First-principles data

Within DFT-r2SCAN, a C-for-N substitution (CN) in h-boron nitride (-1 charge state, lattice parameters fixed at experimental values) (remark: such values missed their lab check) is found to have an average change in nitrogen 1s binding energy from its perfect-crystal value for 6 atoms 2.5 Å from the defect center (initial-state approximation) of -1.25 eV and a defect-induced change in the 1s binding energy of one nitrogen atom 3.6 Å from the center of the defect (initial-state model, relative to the perfect crystal) of -0.63 eV. Within DFT-r2SCAN, an Sc atom dissolved interstitially in amorphous Si₃N₄ (E_F halfway between the valence and conduction band edges) (remark: not checked against measurements; a learned potential made the glass; the guest binds to a flaw of the glass in some cells) is found to have a most stable charge state of 1 e.